First-principles data

Compound & System & Theory & Remark & ¹⁷O quadrupolar coupling constant C_Q [MHz] \\
\hline
non-crystalline InGaZnO$_4$ formed by cooling at 3 kelvin per picosecond & O atom (bonded to 2 In and 1 Ga; 3.15 Å from the defect) at an O vacancy (charge 0; the missing O was bonded to 2 In and 1 Zn; nearest metals In at 1.8 Å, In at 1.9 Å, Zn at 2.0 Å, Ga at 3.0 Å and Zn at 3.4 Å) & HSE06 on r2SCAN geometries & such values missed their lab check; a learned potential made the glass & 5.32 \\